First-principles data

Formula & Symmetry & System & Theory & Remark & Result \\
\hline
Au(111) substrate with a pseudomorphic Pt coating & - & - & rev-vdW-DF2 & the same calculation in r2SCAN+rVV10 missed its lab check on wetting; the program warned about an electronic state & adsorption energy per atom of the first monolayer, free-atom reference (positive = exothermic) 5.44 eV \\
bare Cu(111) slab & - & surface Cu atom (bonded to H and 9 Cu, and to Si of the adsorbate; 0.1 Å above the adsorbate-free surface's top heavy atom; one of 2 alike) beside intact adsorbed SiH4, adsorbate coverage of 1.14 per nm² & r²SCAN ΔSCF on r²SCAN+rVV10 geometries & its lab check passed, but had no case like this & BE(Cu 2p3/2) relative to the Fermi edge with single-line experimental calibration 933.34 eV; Cu 2p3/2 core-level shift with respect to the substrate line 0.53 eV; initial-state contribution to the substrate-referenced copper 2p3/2 binding-energy shift 0.76 eV; relaxation contribution to the Cu 2p3/2 chemical shift with respect to the substrate peak -0.23 eV \\
gaseous WMe4 & - & name: tetramethyltungsten & ωB97X-D3(BJ) & - & W–C distance (center to ligand) 2.102 angstrom; smallest carbon–tungsten–carbon angle 109 deg; widest C–W–C angle 110 deg \\
W(110) (clean surface) & - & reaction Mo(C6H6)2 → C12H11Mo* + H* (by C-H scission) at a full inhibitor layer of aniline (bound by aniline → C6H6N* + ½ H2; 2.0 per nm²), less one molecule per cell,, 1.48 nm² surface unit cell, gas-phase pressure of 10 Pa & transition-state theory on r²SCAN+rVV10 & not checked against measurements; a structure isn't fully relaxed; an unconfirmed saddle; with estimated vibrations & log10 of the reactive uptake coefficient at 250 °C 0.0 \\
alpha-Ge & - & defect pair of O at an interstitial site and a lattice vacancy, at the measured lattice, charge -1, spin 1/2, about Cs symmetry, nucleus: Ge with 4 Ge at 2.45 to 2.49 Å, 7.51 Å from the atom with the most spin & r²SCAN on HSE06 geometries & probably depends on the cell's size; sensitive to the k-mesh & net spin within the atom's Voronoi cell 0.026 electrons \\
rutile TiO$_{2}$ codoped with 1 Y_Ti and 1 Cl_O per 8 f.u. & - & lowest-energy configuration found, relaxed at zero stress, space group Cm, ideal rutile axes a ≤ b, single domain, clamped, 0 K & PBEsol & the same calculation in r2SCAN+rVV10 missed its lab check; the cell is polar, so this may be a frozen ferroelectric's response; undoped rutile TiO2 comes out much too soft & lowest eigenvalue of ε(0) 19.0; second-largest principal static dielectric constant 44.2; largest principal static dielectric constant 166 \\
single Si adatom on bare C54-TiSi2(001) & - & - & transition-state theory on RPBE with r²SCAN+rVV10's prefactor & the same calculation in r2SCAN+rVV10 missed its lab check on barriers; the thin slab distorts; the surface is metastable, as it has a lower form & adatom hop rate per path along the easy diffusion direction at 25 °C 0.00026 s⁻¹; adatom hop rate per path along the easy diffusion direction at 100 °C 0.49 s⁻¹; adatom hop rate per path along the easy diffusion direction at 250 °C 2700 s⁻¹; adatom hop rate per path along the easy diffusion direction at 400 °C 320000 s⁻¹ \\
NiSi & Pnma & N migration by the interstitial mechanism, in the slowest direction, along [010] & PBEsol + harmonic transition-state theory on rescaled r²SCAN geometries and vibrations & not checked against measurements; one hop wasn't confirmed by a DFT saddle, so a barrier may be higher; reaching this path from the most stable site may cost more & log10 of the diffusion coefficient in m²/s at 100 °C -20.1; log10 of the diffusion coefficient in m²/s at 400 °C -13.9; log10 of the diffusion coefficient in m²/s at 800 °C -11.0; diffusion activation energy Q (from the slope of the Arrhenius plot at 400 °C) 1.03 eV; log10 of the diffusion pre-exponential factor D$_{0}$ (m²/s) at 400 °C -6.2 \\
gas-phase reaction Ba(Me-amd)2 + H2O → Ba(OH)(Me-amd) + HMe-amd & - & Me-amd: N,N'-dimethylacetamidinato & CCSD(T)//PBE0-D3(BJ) & not checked against measurements & 298 K reaction enthalpy 19.7 kJ mol⁻¹ \\
LaOs$_{2}$Si$_{2}$ & #139 & (101)-oriented single crystal, current in the (101) plane at 90° to [010], completely diffuse boundary scattering at the surfaces & r²SCAN + a Boltzmann size-effect model & not checked against measurements; its bulk resistivity comes from a calculation that missed its lab check & square-wire resistivity at 295 K and 5 nm linewidth 30.7 μΩ cm; square-wire resistivity at 295 K and 10 nm linewidth 22.4 μΩ cm; square-wire resistivity at 295 K and 20 nm linewidth 18.0 μΩ cm \\
gas-phase formation of Ta(SiCl$_{3}$)F$_{4}$ and HF from TaF$_{5}$ and SiHCl$_{3}$ by silylation & - & - & ωB97X-D3(BJ) & - & entropy change from separated reactants to the transition state on the singlet potential energy surface at 298 K and 1 bar -171.6 J/(mol K); zero-point energy of the singlet transition state relative to the separated reactants -1.3 kJ mol⁻¹ \\
gas-phase reaction RuH2(PF3)4 → RuH(PF3)4 + H & - & - & a collision-limit estimate on PBE0-D3(BJ) & not checked against measurements & maximum possible log10 k∞ at 200 °C, k∞ in s⁻¹ -17.1; maximum possible log10 k∞ at 300 °C, k∞ in s⁻¹ -11.2; maximum possible log10 k∞ at 400 °C, k∞ in s⁻¹ -7.1 \\
amorphous In-Ga-Zn oxide (In:Ga:Zn = 5:1:6) & - & O atom (neighbours Zn at 1.92 Å (which has 4 O), In at 2.15 Å (5 O), In at 2.25 Å (6 O), In at 2.33 Å (6 O)), defect-free, quenched sample 4, 1 eV broadening, energy scale calibrated to ZnO's measured peak & r²SCAN with a full core hole & not checked against measurements; a learned potential made the glass & absolute height of the 1st of 3 peaks in the oxygen K-edge absorption spectrum 1.11 Mb; σ$_{abs}$ at O K-edge peak 2 of 3 0.87 Mb; O K-edge XANES peak cross-section (peak 3 of 3) 0.37 Mb \\
CH$_{3}$OH(ads) → CH$_{2}$OH(ads) + H(ads) on Ir(111) at a F precoverage of 13.6 nm⁻² & - & 1.03 nm² surface supercell & harmonic transition-state theory on optB88-vdW//rev-vdW-DF2 & the same calculation in rev-vdW-DF2 missed its lab check on clean surfaces' barriers; any barrier to entering the layer is left out & log10 of the reactive sticking probability at 300 °C, assuming no blocking by the layer 0.0 \\
Si-I & - & defect pair of H at an interstitial site and substitutional Se, spin state with total moment 0 μB for defect charge +1 and 1 μB for defect charge 0 & r²SCAN + one-dimensional multiphonon theory with HSE06 coupling & depends on the cell's size; near or past the s-wave limit, so it only shows fast capture; such values missed their lab check badly, and real capture can be far faster & direct NMP electron capture cross section, 300 K, charge state +1 9e-14 cm² \\
dissociative (e,2e) reaction of gas-phase FSO3H leading to neutral OSFO2 and the H⁺ ion & - & parent molecule: fluorosulfonic acid & CCSD(T)//ωB97X-D3(BJ) & not checked against measurements & thermodynamic threshold energy at 0 K 18.33 eV \\
amorphous InGaZnO_x (In/Ga/Zn molar ratio 1/2/1) & - & Zn atom (bonded to 4 O; 3.86 Å from the defect) at an O vacancy holding one H (charge +1; as H on metal; the missing O was bonded to 3 Ga; nearest metals Ga at 1.9 Å, Ga at 2.3 Å, Ga at 2.3 Å, Zn at 2.5 Å and Ga at 3.4 Å) & HSE06 on r²SCAN geometries & such values missed their lab check; a learned potential made the glass & ⁶⁷Zn NQCC (C_Q) 26.9 MHz \\
SiC & P63mc & interstitial C at the C core of the basal 30° Shockley partial, 4H polytype, Burgers vector 1/3⟨1-100⟩, line along ⟨11-20⟩, glide plane (0001), core structure: glide set, with its core atoms paired along the line, one defect per 12.3 Å of line & dielectric-dependent r²SCAN hybrid on r²SCAN geometries & the same calculation in r2SCAN missed its lab check in Si; the core shifts or is rebuilt, so it depends on the defects' spacing & binding energy to the dislocation in charge state 0 (positive = attractive) 4.80 eV \\
m-HfO$_{2}$ & - & Ir at an interstitial site, spin state with total moment 1 μB for defect charge +4 and 0 μB for defect charge +3 & DD-r²SCAN & an unsure charge correction & offset ΔQ of the potential energy curve minima for charge states +4 and +3 1.85 amu^½ Å; maximum ionic displacement between the +4 and +3 charge states 0.07 angstrom \\
amorphous InGaZnO_x (In/Ga/Zn molar ratio 1/1/2) & - & O atom (bonded to 2 In and 1 Zn at 1.93 to 2.17 Å), defect-free, melt-quenched sample 2 & r2SCAN & such values missed their lab check; a learned potential made the glass & ¹⁷O quadrupole coupling constant (C_Q) 6.29 MHz; asymmetry parameter η of the electric field gradient tensor 0.15 \\
Si$_{3}$Ge in the P-4m2 structure with 2.08% substitution of Si by Sn (7.5×10²⁰ cm⁻³) & - & ordered alloy, periodic array of neutral dopants, site beside 2 Si and 2 Ge, at the undoped r2SCAN lattice, site symmetry mm2, no spin-orbit coupling & TASK on r²SCAN geometries & not checked against measurements; another form is close in energy, and other methods may prefer it & cell volume times rms matrix element of the dopant potential between conduction states separated by 0.57 Å⁻¹ and lying 0.21 eV from the band edge 31 eV Å³ \\
(La, Nb)-codoped t-HfO$_{2}$ (P42/nmc) with dopants on 6.25% and 6.25% of cation sites, respectively & - & 0 GPa, Hf$_{28}$La$_{2}$Nb$_{2}$O$_{64}$ quasirandom supercell, single configuration & HSE06 on r²SCAN+rVV10 geometries & not checked against measurements; the tetragonal cell is distorted, and is tetragonal only on average & calculated VBM–CBM gap (counting any defect levels) 4.81 eV \\
hydrogenated amorphous silicon-carbon alloy (a-SiC:H) with 42 at.% H (model composition Si$_{40}$C$_{44}$H$_{60}$) & - & reaction Si-CH3 + HF → Si-F + CH4 of one molecule with one Si-CH3 bond, one site picked for a low TS, d(Si–C) = 1.85 Å, CN(attacked Si) = 4 C, CN(leaving C) = 3 H + 1 Si, angles to the bond at C = 105°, 111°, 116° & r²SCAN on r²SCAN+rVV10 geometries & barely checked against measurements; the glass is a bond-switching model; probably about 0.2 eV too low, to judge by coupled cluster on molecules & saddle-point energy (isolated molecule + pristine glass taken as zero) 1.26 eV; activation energy relative to the molecule's lowest-energy state next to the bond 1.59 eV \\
c-In$_{2}$O$_{3}$ & - & In vacancy defect, on In bonded to 6 O at 2.19 Å on average, magnetization 2 μB per cell at charge +1 and 1 μB per cell at charge 0 & HSE06 & the same atoms are lower as another defect; such values missed their lab check & Franck–Condon energy E$_{FC}$ in final charge state +1, from the ground-state geometry of initial charge state 0 0.81 eV; S (q = +1, from the q = 0 geometry) 25; effective harmonic phonon energy of the q = +1 potential energy curve in the +1/0 configuration coordinate diagram 27 meV; Franck–Condon energy E$_{FC}$ in final charge state 0, from the ground-state geometry of initial charge state +1 1.10 eV; S (q = 0, from the q = +1 geometry) 32; effective harmonic phonon energy of the q = 0 potential energy curve in the +1/0 configuration coordinate diagram 31 meV \\
the reaction Al(CH3)3Cl* → Al(CH3)2Cl* + CH3* on Al/Rh-terminated RhAl(110) & - & - & harmonic transition-state theory on rev-vdW-DF2 & this method missed its lab check on barriers & log10 of the site-normalized backward rate constant in s⁻¹ at unit coverages, 300 °C 5.3 \\
HCl-treated amorphous InGaZnO$_{4}$ (bare before treatment, 12.0 HCl/nm² adsorbed) & - & surface unit cell of 1.16 nm² & r²SCAN+rVV10 & a rebuilt layer, which a real surface needn't reach; from a provisional projection; one patch of a glass that a learned potential made & mean Cl-In ICOHP for added Cl bonded to 1 In -5.43 eV; ICOBI-derived mean bond order of Cl–In bonds formed by added Cl having 1 In in the first coordination shell 0.78 \\
amorphous InGaZnO_x (In/Ga/Zn molar ratio 2/1/1) & - & O atom (bonded to 1 In and 2 Zn; to 2 In and 2 Zn without the defect; 3.18 Å from the defect) at an O vacancy (charge 0; the missing O was bonded to 2 In and 2 Zn; nearest metals In at 1.3 Å, In at 1.8 Å, Zn at 2.3 Å, Zn at 2.7 Å and Ga at 3.5 Å) & HSE06 on r²SCAN geometries & such values missed their lab check; a learned potential made the glass; includes a lasting rearrangement of the glass; the sign means little, as η is near 1 & ¹⁷O quadrupole coupling constant (C_Q) 3.03 MHz \\
an adlayer of NH on Si-terminated IrSi(011) (axes b < a < c) & - & 1.57 nm² cell & optB88-vdW//rev-vdW-DF2 & not checked against measurements; the surface itself rearranges; lies above a mixture of thinner and denser layers in rev-vdW-DF2 & ΔE$_{f}$ per adsorbate at 12.7 nm^-2 vs. NH$_{3}$(g) and H$_{2}$(g), mean 0.34 eV; ΔE$_{f}$ per adsorbate at 14.0 nm^-2 vs. NH$_{3}$(g) and H$_{2}$(g), mean 0.46 eV; ΔE$_{f}$ per adsorbate at 14.6 nm^-2 vs. NH$_{3}$(g) and H$_{2}$(g), mean 0.54 eV \\
gaseous YHEt2 & - & name: diethylhydridoyttrium & PBE0-D3(BJ)//ωB97X-D3(BJ) & not checked against measurements & VIE 7.85 eV; adiabatic IE with rearrangement upon ionization 7.18 eV; AEA (anion rearranges) 0.55 eV; vertical detachment energy of the isomerized anion 0.88 eV \\
OH-covered SiO$_{2}$ (101) surface (α-cristobalite model) with 4.9 (Si-O)3Si-OH groups per nm² & - & etch step (*NH)3SiF + H(g) → (*NH)2SiF• + *NH2 (H• breaking the Si-N back bond, from the N side; NH in place of three of the site's O neighbours), surface unit cell of 1.63 nm² & HSE06-D3(BJ)//r²SCAN+rVV10 with a CCSD(T) cluster correction & not checked against measurements & binding energy of the reactant on the surface before reaction (negative if bound) 0.04 eV; reaction energy relative to the separated reactants 0.50 eV \\
the reaction Hf(CH3NCH2)(N(CH3)2)* → Hf(N(CH3)2)* + CH3NCH2* on Hf/N-terminated HfN(100) & - & - & harmonic transition-state theory on r²SCAN+rVV10//rev-vdW-DF2 & the same calculation in rev-vdW-DF2 missed its lab check on barriers; the program warned about an electronic state; the saddle has no imaginary mode on a rigid slab & decadic logarithm of the forward rate coefficient in s⁻¹ at 200 °C -6.8; decadic logarithm of the forward rate coefficient in s⁻¹ at 300 °C -3.5; decadic logarithm of the forward rate coefficient in s⁻¹ at 400 °C -1.1; log10 of the site-normalized backward rate constant in s⁻¹ at unit coverages, 300 °C 7.3 \\
clean Ru(0001) surface after uptake of 15.9 N atoms/nm² & - & surface unit cell of 0.76 nm² & r²SCAN+rVV10 & a rebuilt layer, which a real surface needn't reach & N$_{broken}$ (back bonds, per cell) 15 \\